Computed values

formula; system; theory; TS bond length of the new Bi-In bond [Å]; TS bond length of the new C-P bond [Å]; TS bond length of the scissile Bi-C bond [Å]; TS imaginary frequency (lower bound) [cm-1]
clean InP(001)-2×4 with mixed dimers; "reaction Bi(CH3)3(g) → Bi(CH3)2* + CH3* (dissociative adsorption; Bi(CH3)2 goes to the In atom and CH3 to the P atom) at the two atoms of one dimer (bare In and bare P), 2.77 nm² cell"; r²SCAN+rVV10; 2.94; 2.75; 2.88; 368